First-principles data

* C4S2F12 (P21/c), (100) surface: r2SCAN+rVV10 surface formation energy 0.09 J/m2
* CaPt7(SO4)8(102) surface (P-1): DFT (r2SCAN) (remark: may be polar) surface formation energy 0.60 J/m2
* SrPt6B4 (strontium platinum boride) (P-3m1), (21-30) surface plane: DFT (r2SCAN) surface formation energy 1.18 J/m2
* Co5Ru11 intermetallic (P4/mmm), (201) surface plane: DFT (r2SCAN) surface formation energy 2.60 J/m2
* Al5Ge (Cmmm), (101) surface: DFT-PBEsol surface formation energy 0.96 J/m2
* GeSb3S6 (Cmc21), (100) surface: r2SCAN+rVV10 surface formation energy 0.37 J/m2
* Pb4SnTe5 (lead tin telluride) (I4/mmm), (001) surface plane: r2SCAN+rVV10 surface formation energy 0.35 J/m2
* ZnMnSn2O6 (R3), (0001) surface: DFT (r2SCAN) surface formation energy 0.63 J/m2
* Nd3Ni3Bi4 intermetallic (I-43d), (111) surface plane, no spin: DFT (r2SCAN) surface formation energy 1.00 J/m2
* Ag2CdSiSeS3(010) surface (Cm): DFT (r2SCAN) surface formation energy 0.46 J/m2
* HfZr2O (hafnium zirconium oxide) (C2/c), (011) surface plane: DFT (r2SCAN) surface formation energy 2.06 J/m2
* Mg2HfTa3N6 (magnesium hafnium tantalum nitride) (P63/mcm), (10-10) surface plane: DFT (r2SCAN) surface formation energy 2.68 J/m2
* Li2Sn2S3 (lithium tin sulfide) (C2/c), (001) surface plane: r2SCAN+rVV10 surface formation energy 0.34 J/m2
* RbLaO2 (R-3m), (0001) surface: DFT (r2SCAN) surface formation energy 0.53 J/m2
* Ba4Sn11NbO16 (Pm), (001) surface: DFT (r2SCAN) (remark: may be polar) surface formation energy 0.42 J/m2
* CdIn2S4 (Fd-3m), (311) surface: r2SCAN+rVV10 (remark: may be polar) surface formation energy 0.83 J/m2
* MoFe2B4 (molybdenum iron boride) (Immm), (114) surface plane: DFT (r2SCAN) surface formation energy 2.30 J/m2
* Mn3Fe2Ge3 (P63/mcm), (11-22) surface: DFT (r2SCAN) surface formation energy 1.30 J/m2
* MgAl10O16 (magnesium aluminum oxide) (Cm), (111) surface plane: DFT (r2SCAN) surface formation energy 1.51 J/m2
* Ag2HgGeTe2Se2(100) surface (C2): r2SCAN+rVV10 surface formation energy 0.33 J/m2
* monazite-type CaSO4(010) surface: DFT (r2SCAN) surface formation energy 0.37 J/m2
* DyPaO4 (dysprosium protactinium oxide) (I41/amd), (112) surface plane: DFT (r2SCAN) surface formation energy 0.97 J/m2
* Zr3GeO8(112) surface (I-42m): DFT (r2SCAN) surface formation energy 1.52 J/m2
* Ca2HfO4 (calcium hafnium oxide) (Pbca), (001) surface plane: DFT (r2SCAN) surface formation energy 1.00 J/m2